Relaxed structures from a DFT study of the reaction Cl* + H* → HCl(g) (recombinative desorption) at two top atoms that face each other across a trough (Al-Cl and As-H) on otherwise clean AlAs(110)

They can include metastable forms, forms that only their symmetry keeps from distorting, and reference structures, such as a clean host or a free molecule. Many lattices were held, and may come from another functional. Learned potentials proposed many of the starting structures, and made any amorphous part.

A slab (30 Al, 30 As, 1 Cl and 13 H atoms), relaxed in r2SCAN+rVV10 with the first 24 atoms held:
74
Lattice="12.0183 0 0 0 11.331 0 0 0 22.5" pbc="T T F"
H 0 0.912 6
H 4.006 0.912 6
H 8.012 0.912 6
H 2.003 3.366 6.041
H 6.009 3.366 6.041
H 10.015 3.366 6.041
H 0 6.578 6
H 4.006 6.578 6
H 8.012 6.578 6
H 2.003 9.031 6.041
H 6.009 9.031 6.041
H 10.015 9.031 6.041
Al 0 0 7.29
Al 4.006 0 7.29
Al 8.012 0 7.29
As 2.003 4.249 7.29
As 6.009 4.249 7.29
As 10.015 4.249 7.29
Al 0 5.665 7.29
Al 4.006 5.665 7.29
Al 8.012 5.665 7.29
As 2.003 9.915 7.29
As 6.009 9.915 7.29
As 10.015 9.915 7.29
Al 2.008 8.412 9.245
As 8.013 1.342 9.316
As 4.009 1.352 9.309
As 12.015 1.351 9.309
Al 2.003 2.764 9.268
Al 6.015 2.765 9.266
Al 10.01 2.764 9.266
As -0.001 7.008 9.323
As 4.007 7 9.323
As 8.01 7.013 9.317
Al 6.004 8.421 9.264
Al 10.013 8.42 9.263
As 2.005 4.154 11.295
As 6.017 4.161 11.286
As 10.008 4.168 11.288
Al 0.001 5.581 11.302
Al 4.013 5.579 11.31
Al 8.007 5.6 11.301
As 2.002 9.835 11.257
As 6.011 9.81 11.303
As 10.007 9.808 11.302
Al 4.021 11.246 11.268
Al 8.007 11.248 11.29
Al 12.001 11.239 11.263
As 4.017 1.392 13.241
As 12.016 1.39 13.229
Al 2.042 8.338 13.212
As 7.999 1.369 13.276
As 4.022 6.947 13.327
As 8.004 7.015 13.33
As 12.014 7 13.334
Al 2.011 2.825 13.397
Al 6.01 2.842 13.388
Al 9.997 2.802 13.36
Al 5.977 8.419 13.373
Al 10.012 8.428 13.373
Al 8.008 10.873 14.838
Al 4.231 10.962 14.831
Al 11.822 10.96 14.817
Al 0.022 5.111 14.88
Al 7.967 5.139 14.884
As 2.015 9.947 15.155
Al 3.972 5.453 15.317
As 2.008 3.968 15.514
As 5.97 4.003 15.51
As 10 3.987 15.497
As 9.981 9.654 15.541
As 6.059 9.64 15.551
H 2.03 8.992 16.318
Cl 3.877 6.811 16.984
